Simulation summary

LAK + Landauer transport predicts that the fcc Ir(111)/Si/fcc Ir(111) junction with 3.5 Si atoms per nm² (written bottom/top, close-packed rows ∥, the two leads aligned with each other) (remark: the same calculation in r2SCAN missed its lab check on sharp joins of pure metals; an idealized interface) has a RA product of 0.326 fΩ m², an electron reflection coefficient R (mean) of 37.8 % and a G/A (Landauer) of 1.157 ×10¹⁵ S/m². r²SCAN + Landauer transport gives a pair of B20-CoSi(001) leads joined through 28.6 × 10¹⁴ atoms cm⁻² of oxygen (stacking from bottom to top, close-packed rows parallel) (remark: this method missed its lab check on sharp joins of pure metals; an idealized interface; may not be converged; sensitive to the cell, as the crystal has few channels; tunneling, so only an order of magnitude; a lower structure may exist) a RA product of 33000 fΩ m², an electron reflection coefficient R (mean) of 100 % and a G/A (Landauer) of 3.03e-05 ×10¹⁵ S/m². r²SCAN + Landauer transport gives the N-terminated rock-salt TaN(111) / CsCl-type NiAl(110) junction (bottom layer named first, 11:8 surface-cell coincidence, residual strain ≤ 1.8%, close-packed rows at 8° to those of the preceding crystal) (remark: this method missed its lab check on sharp joins of pure metals; an idealized interface) a RA product of 4.03 fΩ m², an average reflected fraction of electrons incident from the lower TaN crystal of 87.6 %, a mean R for electrons entering the interface from the upper NiAl of 79.8 % and a G/A (Landauer) of 0.2079 ×10¹⁵ S/m². PBEsol + Landauer transport gives the Σ25 (710)[001] symmetric tilt grain boundary in bcc W (remark: the same calculation in r2SCAN missed its lab check) a RA product of 0.637 fΩ m², an electron reflection coefficient R (mean) of 38.0 % and a G/A (Landauer) of 0.5972 ×10¹⁵ S/m². r²SCAN + Landauer transport gives the rock-salt TiN(001) / bcc W(110) junction (bottom layer named first, 12:15 surface-cell coincidence, residual strain ≤ 1.7%, close-packed rows at 8° to those of the preceding crystal) (remark: this method missed its lab check on sharp joins of pure metals; an idealized interface) a RA product of 1.61 fΩ m², an average reflected fraction of electrons incident from the lower TiN crystal of 66.8 %, a mean probability of electron backscattering into the upper W for incidence from that side of 53.7 % and a G/A (Landauer) of 0.3730 ×10¹⁵ S/m². r²SCAN + Landauer transport predicts that the asymmetric 90° grain boundary (-7 -4 5)/(1 -2 1) in θ-CuAl2 (remark: this method missed its lab check on pure metals' clean boundaries) has a RA product of 0.855 fΩ m², a mean electron reflection probability for incidence from the (-7 -4 5) grain of 45.5 %, a mean electron reflection probability for incidence from the (1 -2 1) grain of 44.5 % and a G/A (Landauer) of 0.5258 ×10¹⁵ S/m². PBEsol + Landauer transport gives the Σ21 (541)[-111] symmetric tilt grain boundary in fcc Cu (remark: the same calculation in r2SCAN missed its lab check) a RA product of 0.114 fΩ m², an electron reflection coefficient R (mean) of 11.7 % and a G/A (Landauer) of 1.027 ×10¹⁵ S/m². r²SCAN + Landauer transport predicts that the Σ17 (410)[001] symmetric tilt grain boundary in fluorite NiSi2 (remark: this method missed its lab check on pure metals' clean boundaries; a lower structure may exist; may not be converged) has a RA product of 3.56 fΩ m², an electron reflection coefficient R (mean) of 64.9 % and a G/A (Landauer) of 0.1825 ×10¹⁵ S/m². r²SCAN + Landauer transport gives the bcc Mo(110) / 7 atomic planes of Ta-terminated rock-salt TaN(111) / bcc Mo(110) junction (listed from the bottom up, matched at 6:5:6 surface cells, strained by up to 0.9%, each crystal's close-packed rows turned from the last one's by 19° then 19°) (remark: this method missed its lab check on sharp joins of pure metals; an idealized interface) a RA product of 2.04 fΩ m², an electron reflection coefficient R (mean) of 70.5 % and a G/A (Landauer) of 0.3464 ×10¹⁵ S/m². PBEsol + Landauer transport gives the Σ5 (001) twist grain boundary in bcc Nb (remark: the same calculation in r2SCAN missed its lab check) a RA product of 0.661 fΩ m², an electron reflection coefficient R (mean) of 56.3 % and a G/A (Landauer) of 0.8509 ×10¹⁵ S/m². PBEsol+SOC + Landauer transport gives the Σ11(113)[1-10] symmetric tilt GB in fcc Au (remark: the same calculation in r2SCAN missed its lab check) a RA product of 0.0829 fΩ m², an electron reflection coefficient R (mean) of 6.77 % and a G/A (Landauer) of 0.8171 ×10¹⁵ S/m². PBEsol + Landauer transport predicts that the Σ3 (110) twist grain boundary in CsCl-type RuAl (remark: the same calculation in r2SCAN missed its lab check on pure metals' clean boundaries) has a RA product of 0.986 fΩ m², an electron reflection coefficient R (mean) of 57.4 % and a G/A (Landauer) of 0.5821 ×10¹⁵ S/m². LAK + Landauer transport gives the Σ19 (532)[-111] symmetric tilt grain boundary in CsCl-type IrAl (remark: the same calculation in r2SCAN missed its lab check on pure metals' clean boundaries; may not be converged) a RA product of 8.03 fΩ m², an electron reflection coefficient R (mean) of 69.4 % and a G/A (Landauer) of 0.08644 ×10¹⁵ S/m². LAK + Landauer transport predicts that the Σ27 (552)[1-10] symmetric tilt grain boundary in bcc Ta (remark: the same calculation in r2SCAN missed its lab check; may depend on the cell's size) has a RA product of 0.996 fΩ m², an electron reflection coefficient R (mean) of 61.9 % and a G/A (Landauer) of 0.6217 ×10¹⁵ S/m². LAK + Landauer transport gives the N-terminated (111) interface of NaCl-structure TaN with (111)-oriented FCC Al (bottom layer named first, 13:16 surface-cell coincidence, residual strain ≤ 0.4%, close-packed rows at 14° to those of the preceding crystal) (remark: the same calculation in r2SCAN missed its lab check on sharp joins of pure metals; an idealized interface) a RA product of 4.01 fΩ m², an average reflected fraction of electrons incident from the lower TaN crystal of 87.2 %, a mean probability of electron backscattering into the upper Al for incidence from that side of 84.6 % and a G/A (Landauer) of 0.2141 ×10¹⁵ S/m². r²SCAN + Landauer transport predicts that the fcc Al Σ9[1-10](552)/(-1-12) ATGB (remark: this method missed its lab check) has a RA product of 0.413 fΩ m², a mean electron reflection probability for incidence from the (552) grain of 35.8 %, a mean electron reflection probability for incidence from the (-1-12) grain of 37.4 % and a G/A (Landauer) of 0.8865 ×10¹⁵ S/m². LAK + Landauer transport predicts that the fcc Rh Σ9[1-10](5 5 11)/(1 1 13) ATGB (remark: the same calculation in r2SCAN missed its lab check; may depend on the cell's size; the boundary changed form in its last relaxation) has a RA product of 0.386 fΩ m², a mean electron reflection probability for incidence from the (5 5 11) grain of 47.3 %, a mean electron reflection probability for incidence from the (1 1 13) grain of 48.4 % and a G/A (Landauer) of 1.240 ×10¹⁵ S/m². LAK + Landauer transport gives an hcp Ru(10-10)–O–Ru(10-10) junction with 3.5 O atoms per nm² (stacking from bottom to top, close-packed rows parallel) (remark: the same calculation in r2SCAN missed its lab check on sharp joins of pure metals; an idealized interface) a RA product of 0.365 fΩ m², an electron reflection coefficient R (mean) of 34.1 % and a G/A (Landauer) of 0.9341 ×10¹⁵ S/m². PBEsol + Landauer transport predicts that the MnP-type NiSi(010) / C11b MoSi2(110) junction (bottom layer named first, 5:8 surface-cell coincidence, residual strain ≤ 2.4%, close-packed rows at 2° to those of the preceding crystal) (remark: the same calculation in r2SCAN missed its lab check on sharp joins of pure metals; an idealized interface; sensitive to the cell, as the crystal has few channels; a lower structure may exist) has a RA product of 13.4 fΩ m², an average reflected fraction of electrons incident from the lower NiSi crystal of 90.5 %, a mean R for electrons entering the interface from the upper MoSi2 of 54.3 % and a G/A (Landauer) of 0.05413 ×10¹⁵ S/m². PBEsol+SOC + Landauer transport gives the (110)_bcc//(111)_fcc W/Rh interphase boundary (bottom layer named first, 5:6 surface-cell coincidence, residual strain ≤ 1.9%, close-packed rows at 19° to those of the preceding crystal) (remark: the same calculation in r2SCAN missed its lab check; an idealized interface; a lower structure may exist) a RA product of 1.59 fΩ m², an average electron reflection coefficient, incident from the bottom W of 45.3 %, a mean probability of electron backscattering into the upper Rh for incidence from that side of 81.7 % and a G/A (Landauer) of 0.3984 ×10¹⁵ S/m². PBEsol+SOC + Landauer transport predicts that the (30-34)[1-210] symmetric tilt grain boundary in hcp Re (remark: the same calculation in r2SCAN missed its lab check; may depend on the cell's size) has a RA product of 1.31 fΩ m², an electron reflection coefficient R (mean) of 56.3 % and a G/A (Landauer) of 0.4294 ×10¹⁵ S/m². r²SCAN + Landauer transport predicts that CsCl-type RhAl(110) with 8 O/nm² at its interface with another CsCl-type RhAl(110) (stacking from bottom to top, close-packed rows parallel) (remark: this method missed its lab check on sharp joins of pure metals; an idealized interface; a lower structure may exist) has a RA product of 4.56 fΩ m², an electron reflection coefficient R (mean) of 65.4 % and a G/A (Landauer) of 0.1433 ×10¹⁵ S/m². PBEsol + Landauer transport gives the fcc Cu(111) / D022 Al3Ta(112) junction (listed from the bottom up, matched at 15:3 surface cells, strained by up to 2.4%, each crystal's close-packed rows turned from the last one's by 11°) (remark: the same calculation in r2SCAN missed its lab check on sharp joins of pure metals; an idealized interface; sensitive to the cell, as the crystal has few channels) a RA product of 5.88 fΩ m², an average electron reflection coefficient, incident from the bottom Cu of 90.8 %, a mean R for electrons entering the interface from the upper Al3Ta of 29.5 % and a G/A (Landauer) of 0.1023 ×10¹⁵ S/m². PBEsol+SOC + Landauer transport predicts that the N-terminated rock-salt TaN(111) / bcc W(110) junction (bottom layer named first, 5:6 surface-cell coincidence, residual strain ≤ 1%, close-packed rows at 19° to those of the preceding crystal) (remark: the same calculation in r2SCAN missed its lab check on sharp joins of pure metals; an idealized interface) has a RA product of 2.09 fΩ m², an average reflected fraction of electrons incident from the lower TaN crystal of 79.3 %, a mean probability of electron backscattering into the upper W for incidence from that side of 56.9 % and a G/A (Landauer) of 0.3258 ×10¹⁵ S/m².